Simulation summary

At the HSE06 level, monoclinic In4AlN3Sb2 [Cm] shows an enthalpy of formation of -0.01 eV atom⁻¹.